First-principles data

formula; theory; remark; result
Gd2Ti2O7(110)/ScAlO3(100) junction; r²SCAN+rVV10 with HSE06 band edges; 4f levels left out; "valence band offset ΔE_v (positive if lower in ScAlO3) 0.66 eV; conduction band offset ΔE_c (positive if lower in ScAlO3) -1.38 eV"
ZnSiN2(010)/CaCO3(10-14) junction; r²SCAN+rVV10 with HSE06 band edges; -; "valence band offset ΔE_v (positive if lower in CaCO3) 1.43 eV; conduction band offset ΔE_c (positive if lower in CaCO3) -0.82 eV"
LaSF(001)/hexagonal BN(0001) junction; r²SCAN+rVV10 with HSE06 band edges; -; "valence band offset ΔE_v (positive if lower in BN) -0.06 eV; conduction band offset ΔE_c (positive if lower in BN) -3.23 eV"
Al6Ge5(11-20)/YOF(0001) junction; r²SCAN+rVV10 with HSE06 band edges; -; "valence band offset ΔE_v (positive if lower in YOF) 4.48 eV; conduction band offset ΔE_c (positive if lower in YOF) -1.37 eV"
InP(110)/ZnGeAs2(101) junction; r²SCAN+rVV10 with HSE06 band edges; -; "valence band offset ΔE_v (positive if lower in ZnGeAs2) -0.48 eV; conduction band offset ΔE_c (positive if lower in ZnGeAs2) -0.11 eV"
Ge2ON2(100)/Ba3V2O8(0001) junction; r²SCAN+rVV10 with HSE06 band edges; -; "valence band offset ΔE_v (positive if lower in Ba3V2O8) -1.73 eV; conduction band offset ΔE_c (positive if lower in Ba3V2O8) -2.61 eV"
PtP2(100)/CaNb2O4(100) junction; r²SCAN+rVV10 with HSE06 band edges; -; "valence band offset ΔE_v (positive if lower in CaNb2O4) -0.37 eV; conduction band offset ΔE_c (positive if lower in CaNb2O4) -0.70 eV"
AlGaAs2(100) [zincblende (110)]/ZnSnP2(110) junction; DFT-HSE06; not checked against measurements; "valence band offset ΔE_v (positive if lower in ZnSnP2) 0.10 eV; conduction band offset ΔE_c (positive if lower in ZnSnP2) 0.14 eV"
Pna21 ZnSiN2(010) on Fd-3m C(100); r²SCAN+rVV10 with HSE06 band edges; -; "valence band offset ΔE_v (positive if lower in C) -2.25 eV; conduction band offset ΔE_c (positive if lower in C) -2.68 eV"
Ba5Nb4O15(0001)/RuSb2(010) junction; r²SCAN+rVV10 with HSE06 band edges; -; "valence band offset ΔE_v (positive if lower in RuSb2) -1.14 eV; conduction band offset ΔE_c (positive if lower in RuSb2) 2.44 eV"
KCl(100)/TiCoSb(110) junction; r²SCAN+rVV10 with HSE06 band edges; -; "valence band offset ΔE_v (positive if lower in TiCoSb) -4.77 eV; conduction band offset ΔE_c (positive if lower in TiCoSb) 0.43 eV"
Ba2ZnO3(001)/tetragonal PbTiO3(100) junction; r²SCAN+rVV10 with HSE06 band edges; -; "valence band offset ΔE_v (positive if lower in PbTiO3) -0.86 eV; conduction band offset ΔE_c (positive if lower in PbTiO3) 0.75 eV"
SiGe(110)/AlAs(110) junction; DFT-HSE06; not checked against measurements; "valence band offset ΔE_v (positive if lower in AlAs) 0.88 eV; conduction band offset ΔE_c (positive if lower in AlAs) -0.07 eV"
ZnSiAs2(100)/Si3Ge(110) [diamond structure (100)] junction, coincidence cell 2; r²SCAN+rVV10 with HSE06 band edges; not checked against measurements; "valence band offset ΔE_v (positive if lower in Si3Ge) 0.05 eV; conduction band offset ΔE_c (positive if lower in Si3Ge) 0.91 eV"
LaCrO3(110)/NaRhO2(0001) junction; r²SCAN+rVV10 with HSE06 band edges; -; "valence band offset ΔE_v (positive if lower in NaRhO2) -1.19 eV; conduction band offset ΔE_c (positive if lower in NaRhO2) -0.03 eV"
GeS(001)/ThCu2P2(0001) junction; r²SCAN+rVV10 with HSE06 band edges; -; "valence band offset ΔE_v (positive if lower in ThCu2P2) -0.80 eV; conduction band offset ΔE_c (positive if lower in ThCu2P2) 0.54 eV"
Pnma Bi2S3(100) on Cc Cu2GeSe3(010); r²SCAN+rVV10 with HSE06 band edges; -; valence band offset ΔE_v (positive if lower in Cu2GeSe3) -0.92 eV
HgCdTe2(001) [zincblende (100)]/CdZnTe2(001) [zincblende (100)] junction, coincidence cell 2; r²SCAN+rVV10 with dielectric-dependent hybrid r²SCAN band edges; not checked against measurements; "valence band offset ΔE_v (positive if lower in CdZnTe2) 0.24 eV; conduction band offset ΔE_c (positive if lower in CdZnTe2) -1.07 eV"
NdSe2(100)/tetragonal BaTiO3(100) junction; r²SCAN+rVV10 with HSE06 band edges; 4f levels left out; "valence band offset ΔE_v (positive if lower in BaTiO3) 1.30 eV; conduction band offset ΔE_c (positive if lower in BaTiO3) -1.54 eV"
Ag2O(100)/Sm2O2S(0001) junction; r²SCAN+rVV10 with HSE06 band edges; 4f levels left out; "valence band offset ΔE_v (positive if lower in Sm2O2S) -0.09 eV; conduction band offset ΔE_c (positive if lower in Sm2O2S) -2.99 eV"
CdTe(100)/HgCdTe2(001) [zincblende (100)] junction; DFT-HSE06; not checked against measurements; "valence band offset ΔE_v (positive if lower in HgCdTe2) -0.22 eV; conduction band offset ΔE_c (positive if lower in HgCdTe2) 0.63 eV"
BaMg2As2(0001)/SbI3(0001) junction; r²SCAN+rVV10 with HSE06 band edges; -; "valence band offset ΔE_v (positive if lower in SbI3) 2.12 eV; conduction band offset ΔE_c (positive if lower in SbI3) 1.51 eV"
AlF3(10-14)/SiGe(110) junction; r²SCAN+rVV10 with HSE06 band edges; -; "valence band offset ΔE_v (positive if lower in SiGe) -7.74 eV; conduction band offset ΔE_c (positive if lower in SiGe) 2.00 eV"
Cu2CdSiTe4(110)/CsGeI3(11-20) junction; r²SCAN+rVV10 with HSE06 band edges; -; "valence band offset ΔE_v (positive if lower in CsGeI3) -0.18 eV; conduction band offset ΔE_c (positive if lower in CsGeI3) -0.10 eV"
SrTiO3(110)/InGaSb2(100) [zincblende (110)] junction; r²SCAN+rVV10 with HSE06 band edges; -; "valence band offset ΔE_v (positive if lower in InGaSb2) -3.04 eV; conduction band offset ΔE_c (positive if lower in InGaSb2) 0.18 eV"
AgAlS2(103)/CuAlSe2(103) junction, coincidence cell 2; r²SCAN+rVV10 with HSE06 band edges; not checked against measurements; "valence band offset ΔE_v (positive if lower in CuAlSe2) -1.03 eV; conduction band offset ΔE_c (positive if lower in CuAlSe2) -0.15 eV"
P-4m2 AlInAs2(001) [zincblende (100)] on Fm-3m GeTe(100); r²SCAN+rVV10 with HSE06 band edges; -; "valence band offset ΔE_v (positive if lower in GeTe) -1.01 eV; conduction band offset ΔE_c (positive if lower in GeTe) 0.11 eV"
I-42d AgGaSe2(101) on F-43m InP(110); r²SCAN+rVV10 with HSE06 band edges; -; "valence band offset ΔE_v (positive if lower in InP) 0.07 eV; conduction band offset ΔE_c (positive if lower in InP) 0.07 eV"
Pnma GeS(100) on P42/mnm SnO2(110); r²SCAN+rVV10 with HSE06 band edges; -; "valence band offset ΔE_v (positive if lower in SnO2) 2.77 eV; conduction band offset ΔE_c (positive if lower in SnO2) 1.61 eV"
Pn-3m SiC2N4(100) on Fm-3m CaO(100); r²SCAN+rVV10 with HSE06 band edges; -; "valence band offset ΔE_v (positive if lower in CaO) 0.48 eV; conduction band offset ΔE_c (positive if lower in CaO) 0.73 eV"
CuAlSe2(101)/ZnSiAs2(101) junction, coincidence cell 2; r²SCAN+rVV10; this method missed its lab check; "valence band offset ΔE_v (positive if lower in ZnSiAs2) -0.55 eV; conduction band offset ΔE_c (positive if lower in ZnSiAs2) -0.35 eV"
NdNbO4(22-1)/trigonal La2O3(0001) junction; r²SCAN+rVV10 with HSE06 band edges; 4f levels left out; "valence band offset ΔE_v (positive if lower in La2O3) -0.55 eV; conduction band offset ΔE_c (positive if lower in La2O3) -0.64 eV"